1. o-hafnium oxide (Pca2<sub>1</sub>), scandium-fluorine pair (Sc<sub>Hf</sub>–F<sub>O</sub>): PBE0 pair binding energy for (F<sub>O</sub>–Sc<sub>Hf</sub>)<sup>+</sup> from F<sub>O</sub><sup>+</sup> + Sc<sub>Hf</sub><sup>0</sup> (energy released on pairing) 0.28 eV, pair binding energy for (F<sub>O</sub>–Sc<sub>Hf</sub>)<sup>0</sup> from F<sub>O</sub><sup>+</sup> + Sc<sub>Hf</sub><sup>-</sup> (energy released on pairing) 0.51 eV, pair binding energy for (F<sub>O</sub>–Sc<sub>Hf</sub>)<sup>2-</sup> from F<sub>O</sub><sup>-</sup> + Sc<sub>Hf</sub><sup>-</sup> (energy released on pairing) 0.25 eV
2. alpha-alumina, carbon-carbon pair (C<sub>O</sub>–C<sub>Al</sub>): r2SCAN meta-GGA (remark: the host may rearrange around C_Al–C_O(+4); a level of C_Al–C_O may be missing) pair binding energy for (C<sub>Al</sub>–C<sub>O</sub>)<sup>4+</sup> from C<sub>Al</sub><sup>+</sup> + C<sub>O</sub><sup>3+</sup> (energy released on pairing) 3.03 eV
3. monoclinic ZrO2 (P21/c), interstitial F next to interstitial F: r2SCAN meta-GGA (remark: the host may rearrange around F_i–F_i(0); the host may rearrange around F_i(0); F_i can rearrange into a lower defect) pair binding energy for (F<sub>i</sub>–F<sub>i</sub>)<sup>0</sup> from F<sub>i</sub><sup>0</sup> + F<sub>i</sub><sup>0</sup> (energy released on pairing) 1.47 eV
4. α-quartz silica (P3<sub>2</sub>21), lithium-zirconium pair (Li<sub>i</sub>–Zr<sub>Si</sub>): HSE06 hybrid DFT (remark: the host may rearrange around Zr_Si–Li_i(-1); the host may rearrange around Li_i(-1)) pair binding energy for (Zr<sub>Si</sub>–Li<sub>i</sub>)<sup>-</sup> from Zr<sub>Si</sub><sup>0</sup> + Li<sub>i</sub><sup>-</sup> (energy released on pairing) 1.19 eV